First-principles data

| crystal | space group | theory | result |
|---|---|---|---|
| LaV3O9 | C222_1 | r2SCAN | volume 16.2 Å^3/atom |
| BaYGe | Pnma | r2SCAN | magnetization M 0.31 Bohr magnetons per atom |
| AcI3 | Cmcm | r²SCAN+rVV10 | bulk modulus B0 20 GPa |
| Ga28As6P21N | R3 | r²SCANh | volume 20.2 Å^3/atom |